DFT results

tetragonal GeP; DFT (r2SCAN); incompressibility 86 GPa
BeScAlTiO6 [No. 33]; DFT (r2SCAN); incompressibility 171 GPa
ZnAl2Ge [P4/mmm]; DFT (r2SCAN); incompressibility 80 GPa
Ag3PSe4 [No. 5]; r2SCAN+rVV10; incompressibility 43 GPa
Zn3As2S6 [No. 217]; DFT (r2SCAN); incompressibility 35 GPa
YReB2 [No. 62]; DFT (r2SCAN); incompressibility 213 GPa
PtAsSe [P213]; r2SCAN+rVV10; incompressibility 132 GPa
Rb3Po4O12 [No. 229]; DFT (r2SCAN); incompressibility 123 GPa
BaPdSi3 [No. 107]; DFT (r2SCAN); incompressibility 81 GPa
Ti2CO [No. 166]; DFT (r2SCAN); incompressibility 239 GPa
Mo4Al3Ge5 [No. 153]; DFT (r2SCAN); incompressibility 178 GPa
Ni(OH)2 [No. 164]; r2SCAN+U+rVV10; incompressibility 73 GPa [experiment: bulk modulus = 88 GPa]
Zr2MoN2 [P4/nmm]; DFT (r2SCAN); incompressibility 262 GPa
Y4ZrRuRhN [No. 5]; DFT (PBEsol); incompressibility 99 GPa
SnBi3 [No. 229]; r2SCAN+rVV10; incompressibility 54 GPa
Ge3NbN5 [No. 164]; DFT (r2SCAN); incompressibility 86 GPa
Li7Cu3AlGe4 [No. 215]; r2SCAN+rVV10; incompressibility 65 GPa
BeSi3B21As3 [P1]; r2SCAN+rVV10; incompressibility 171 GPa
ordered Hg0.5Cd0.5Te [No. 122]; DFT (r2SCAN); incompressibility 40 GPa
PdPo7O16 [P1]; DFT (r2SCAN); incompressibility 106 GPa
Zn2InPS2 [No. 29]; r2SCAN+rVV10; incompressibility 74 GPa
Na2Ba4Sn7Sb2O24 [No. 2]; DFT (r2SCAN); incompressibility 89 GPa
KNaGa2Sb8 [Pmn21]; r2SCAN+rVV10; incompressibility 27 GPa
AcCdPO [No. 129]; DFT (r2SCAN); incompressibility 69 GPa